compound  space group  system  theory  result
Li2CoH7  Imm2, orthorhombic  -  r2SCAN meta-GGA  ρ_calc 1.90 g/cm3; E_compound − E_competing phases -15 meV/atom; energy of cohesion 2.63 eV/atom
RbOH·H2O  Cmc21, orthorhombic  -  HSE06 hybrid DFT  calculated band gap 6.28 eV
TmMg3  Pm-3m, cubic  -  DFT (PBE)  atomic volume 24.9 Å^3/atom
KCuPdS3  C2/m  -  r2SCAN meta-GGA  ρ_calc 3.11 g/cm3; E_compound − E_competing phases 73 meV/atom; energy of cohesion 3.54 eV/atom
MnO  R-3m  transition: Néel  r2SCAN+U fit to orders, mean field  mean-field Néel temperature T_N from energy mapping 245 K
CsNi3Sn5  P6/mmm, hexagonal  -  r2SCAN meta-GGA  ρ_calc 6.37 g/cm3; E_compound − E_competing phases 33 meV/atom; energy of cohesion 3.65 eV/atom; density of states at the Fermi level 0.62 per eV per atom
Au2ReCl6  C2/m  -  r2SCAN+rVV10  ΔE_f -0.59 eV/atom
Fe2CrO4  P-4m2, tetragonal  -  r2SCAN+U  calculated band gap 0.71 eV